According to HSE06-D3(BJ)//r2SCAN+rVV10, the reaction [C6H6N]* + Hf(OiPr)4 → OiPr* + [C6H6N]Hf(OiPr)3 (Hf(OiPr)4 = tetraisopropoxohafnium) at a full inhibitor layer of aniline (bound by aniline + OH* → C6H6N* + H2O; 4.2 per nm²) on amorphous HfO2 with 6.7×10¹⁴ OH/cm² (1.19 nm² of surface per supercell) (remark: not checked against measurements; one patch of a glass that a learned potential made) has a reaction energy before product desorption, relative to the separated reactants of -0.34 eV.